Calculated properties

[AM05] BaMg2Zn2Si3 (space group P-4m2), neutral Si vacancy (V_Si) (5-fold site), vs. pure elements, 32 atoms/cell (remark: doubtful: it includes the strain energy of another functional's geometry): defect formation enthalpy ΔH_f = 1.31 eV
[PET-OMat-S (machine-learned potential)] Si2N2O (space group Cmc21), neutral Si interstitial, 30-atom cell, from the pure elements: defect formation enthalpy ΔH_f = 5.26 eV
[PBEsol] α-PbO2-type SnO2 (space group Pbcn), neutral Sn vacancy, 48-atom cell, O-rich: defect formation enthalpy ΔH_f = 7.25 eV
[PBEsol] NaLiNb2O6 (space group R3), neutral O vacancy (V_O) (4-fold site), vs. pure elements, 40 atoms/cell: defect formation enthalpy ΔH_f = 5.90 eV